First-principles data

| crystal | space group | case | method | result | experiment |
|---|---|---|---|---|---|
| SiO2 | P3121 | - | HSE | calculated Eg 7.87 eV | band gap = 9.0 eV (quartz, approximate) |
| AgHgCdInSe4 | I-4, #82 | Va_Ag^{0} defect | r2SCAN+rVV10 | net moment change per monovacancy (ΔM_vac) 0.00 μB | - |